Calculated properties

When CdF6MgPb (#163) is calculated with r²SCAN, the mean Bader basin volume V_Bader of Pb is 22.4 Å3, the mean Bader basin volume V_Bader of Mg is 4.5 Å3, the mean Bader basin volume V_Bader of Cd is 14.7 Å3 and the mean Bader basin volume V_Bader of F is 15.9 Å3. We ran r²SCAN on B2 MnZn (#221) and found that its mean Bader basin volume V_Bader of Mn is 13.2 Å3 and its mean Bader basin volume V_Bader of Zn is 15.0 Å3. When Ti2RuZn (P4/mmm) is calculated with r²SCAN, the mean Bader basin volume V_Bader of Ti is 10.2 Å3, the mean Bader basin volume V_Bader of Ru is 22.2 Å3 and the mean Bader basin volume V_Bader of Zn is 16.6 Å3. When B7HoMo3 (#62) is calculated with r²SCAN, the mean Bader basin volume V_Bader of Ho is 13.8 Å3, the mean Bader basin volume V_Bader of Mo is 12.6 Å3 and the mean Bader basin volume V_Bader of B is 8.2 Å3. We ran r²SCAN+rVV10 on C11H16O3 (#20) and found that its mean Bader basin volume V_Bader of C is 7.2 Å3, its mean Bader basin volume V_Bader of H is 6.3 Å3 and its mean Bader basin volume V_Bader of O is 15.2 Å3. When AgGa2Pd2Sc (#164) is calculated with r²SCAN, the mean Bader basin volume V_Bader of Sc is 10.9 Å3, the mean Bader basin volume V_Bader of Pd is 20.0 Å3, the mean Bader basin volume V_Bader of Ag is 17.1 Å3 and the mean Bader basin volume V_Bader of Ga is 15.0 Å3. We ran r²SCAN on Ca3F3Se (#148) and found that its mean Bader basin volume V_Bader of Ca is 14.0 Å3, its mean Bader basin volume V_Bader of Se is 36.0 Å3 and its mean Bader basin volume V_Bader of F is 15.7 Å3. We ran r²SCAN on Y2Cu (Pnma) and found that its mean Bader basin volume V_Bader of Y is 19.9 Å3 and its mean Bader basin volume V_Bader of Cu is 34.7 Å3. We ran r²SCAN on gallium metaphosphate (GaP3O9) (#14) and found that its mean Bader basin volume V_Bader of Ga is 6.6 Å3, its mean Bader basin volume V_Bader of P is 2.8 Å3 and its mean Bader basin volume V_Bader of O is 16.3 Å3. We ran r²SCAN on Pd5P (C2/m) and found that its mean Bader basin volume V_Bader of Pd is 15.6 Å3 and its mean Bader basin volume V_Bader of P is 11.5 Å3. We ran r²SCAN on O12Pa3Rb4U (#229) and found that its mean Bader basin volume V_Bader of Rb is 22.6 Å3, its mean Bader basin volume V_Bader of Pa is 15.7 Å3, its mean Bader basin volume V_Bader of U is 15.5 Å3 and its mean Bader basin volume V_Bader of O is 15.1 Å3. When Ag2MgCr2O8 (Amm2) is calculated with r²SCAN, the mean Bader basin volume V_Bader of Ag is 16.7 Å3, the mean Bader basin volume V_Bader of Mg is 5.6 Å3, the mean Bader basin volume V_Bader of Cr is 7.4 Å3 and the mean Bader basin volume V_Bader of O is 15.7 Å3. We ran r²SCAN+U on Na2CrTi3(PO4)6 (P1) and found that its mean Bader basin volume V_Bader of Na is 9.2 Å3, its mean Bader basin volume V_Bader of Cr is 6.8 Å3, its mean Bader basin volume V_Bader of Ti is 6.7 Å3, its mean Bader basin volume V_Bader of P is 2.8 Å3 and its mean Bader basin volume V_Bader of O is 16.0 Å3. When Cs2O12OsPa3 (#166) is calculated with r²SCAN, the mean Bader basin volume V_Bader of Cs is 42.0 Å3, the mean Bader basin volume V_Bader of Pa is 16.0 Å3, the mean Bader basin volume V_Bader of Os is 9.3 Å3 and the mean Bader basin volume V_Bader of O is 17.0 Å3. When H7NO8P2Zn (#14) is calculated with r²SCAN+rVV10, the mean Bader basin volume V_Bader of N is 14.8 Å3, the mean Bader basin volume V_Bader of H is 2.0 Å3, the mean Bader basin volume V_Bader of Zn is 10.9 Å3, the mean Bader basin volume V_Bader of P is 2.8 Å3 and the mean Bader basin volume V_Bader of O is 16.9 Å3. When NbPd2 (Immm) is calculated with r²SCAN, the mean Bader basin volume V_Bader of Nb is 13.5 Å3 and the mean Bader basin volume V_Bader of Pd is 16.6 Å3.